compound & symmetry & case & functional & remark & result \\
\hline
SnHfSi2O8 & #65 & - & MACE-MPA-0 (machine-learned potential) & - & lowest optical phonon at the zone centre (negative if imaginary) 104.2 cm⁻¹ \\
AsSb3STe5 & #160 & - & MACE-MPA-0+D3(BJ) (machine-learned potential) & - & lowest optical phonon at the zone centre (negative if imaginary) 26.13 cm⁻¹ \\
WMoO6 & Pmm2 & - & GGA-PBEsol & - & lowest optical phonon at the zone centre (negative if imaginary) -290.4 cm⁻¹ \\
ordered Sn0.5Ge0.5O & #129 & uniaxial ε_[110] = +3%, ε_⊥ = 0 & rev-vdW-DF2 & - & lowest optical phonon at the zone centre (negative if imaginary) -102.2 cm⁻¹ \\
TiWS2Se2 & P-6m2 & - & GFN1-xTB (tight binding) & - & lowest optical phonon at the zone centre (negative if imaginary) 11.76 cm⁻¹ \\
beta-CuBr & #186 & - & PET-OMAD-S (machine-learned potential) & - & lowest optical phonon at the zone centre (negative if imaginary) 28.98 cm⁻¹ \\
Li2AgAl & #216 & - & GGA-PBEsol & - & lowest optical phonon at the zone centre (negative if imaginary) 181.3 cm⁻¹ \\
ordered Al0.5In0.5CuO2 & #12 & - & MACE-MPA-0 (machine-learned potential) & - & lowest optical phonon at the zone centre (negative if imaginary) 81.26 cm⁻¹ \\
SbNbS4 & #82 & - & MACE-MPA-0 (machine-learned potential) & - & lowest optical phonon at the zone centre (negative if imaginary) -26.81 cm⁻¹ \\
chalcopyrite ZnSnAs2 & - & - & PET-OMat-S (machine-learned potential) & - & lowest optical phonon at the zone centre (negative if imaginary) 56.66 cm⁻¹ \\
Pb3N2P2 & #6 & - & MACE-MPA-0 (machine-learned potential) & doubtful: it relaxed to a cell whose proportions differ from the given one's by over 8% & lowest optical phonon at the zone centre (negative if imaginary) -113.7 cm⁻¹ \\
CoAl3 & #123 & (001) biaxial strain, ε = +2.4% & MEAM (force field) & - & lowest optical phonon at the zone centre (negative if imaginary) 126.2 cm⁻¹ \\
PbZrO3 & P4mm & +0.75% biaxial strain in the (001) plane & MACE-MPA-0 (machine-learned potential) & - & lowest optical phonon at the zone centre (negative if imaginary) -65.10 cm⁻¹ \\
Fe2PtCo & #139 & - & EAM (force field) & - & lowest optical phonon at the zone centre (negative if imaginary) 130.3 cm⁻¹ \\
TiSiC2 & P3m1 & +2% biaxial strain in the (0001) plane & r²SCAN & - & lowest optical phonon at the zone centre (negative if imaginary) 80.38 cm⁻¹; mean electronic relative permittivity 11.17; long-wavelength refractive index (mean over directions) 3.342 \\
ZrN & #194 & -1% strain applied along the [0001] axis & r²SCAN & - & lowest optical phonon at the zone centre (negative if imaginary) 178.6 cm⁻¹ \\
AgCuCl2 & P3m1 & on the lattice of AgCuBr2 & DFT-LDA & - & lowest optical phonon at the zone centre (negative if imaginary) 32.42 cm⁻¹ \\
AlBN2 & P-4m2 & - & GGA-PBEsol & - & lowest optical phonon at the zone centre (negative if imaginary) 423.5 cm⁻¹; mean electronic relative permittivity 4.859 \\
Mg4N & #221 & - & GGA-PBEsol & - & lowest optical phonon at the zone centre (negative if imaginary) 206.2 cm⁻¹ \\
La2Al3Pb & #25 & - & PET-OMat-S (machine-learned potential) & - & lowest optical phonon at the zone centre (negative if imaginary) -30.73 cm⁻¹ \\
Si3Ge5 & Pmm2 & +0.75% biaxial strain in the (100) plane & GGA-PBEsol & - & lowest optical phonon at the zone centre (negative if imaginary) 77.92 cm⁻¹ \\
ScSbSeTe2 & - & sheet, on the lattice of AsSbSeTe2 & GGA-PBE & - & lowest optical phonon at the zone centre (negative if imaginary) 36.50 cm⁻¹ \\
MgSiSb2 & #156 & - & PET-OMat-S (machine-learned potential) & - & lowest optical phonon at the zone centre (negative if imaginary) 34.63 cm⁻¹ \\
Mg4ZrN4 & #215 & - & TPSS & - & lowest optical phonon at the zone centre (negative if imaginary) 208.7 cm⁻¹ \\
YPdZnAl & F-43m & on the lattice of ScPdZnAl & GGA-PBE & - & lowest optical phonon at the zone centre (negative if imaginary) 124.7 cm⁻¹ \\
BaSrOS & #160 & - & GGA-PBE & - & lowest optical phonon at the zone centre (negative if imaginary) 74.76 cm⁻¹; mean electronic relative permittivity 4.628; long-wavelength refractive index (mean over directions) 2.151; birefringence (extraordinary less ordinary index) 0.002 \\
ZnGeCSe & #24 & - & SevenNet-l3i5 (machine-learned potential) & - & lowest optical phonon at the zone centre (negative if imaginary) 91.77 cm⁻¹ \\
GeBi2Se2Te2 & #44 & - & PET-OMAD-S (machine-learned potential) & - & lowest optical phonon at the zone centre (negative if imaginary) -92.28 cm⁻¹ \\
CoPtNi2Si4 & Pm & - & PET-OMat-S (machine-learned potential) & - & lowest optical phonon at the zone centre (negative if imaginary) 108.5 cm⁻¹ \\
ordered Hf0.5Zr0.5O2 & #65 & shear strain of +4.5% between the [100] and [010] directions & SevenNet-l3i5+D3(BJ) (machine-learned potential) & - & lowest optical phonon at the zone centre (negative if imaginary) 109.3 cm⁻¹ \\
LiCoF4 & #14 & -3% strain applied along the [100] axis & GGA-PBE & not the ground state & lowest optical phonon at the zone centre (negative if imaginary) 73.81 cm⁻¹ \\
alpha-LiAlO2 & R-3m & +2% biaxial strain in the (0001) plane & rigid-ion Morse (force field) & - & lowest optical phonon at the zone centre (negative if imaginary) 280.1 cm⁻¹ \\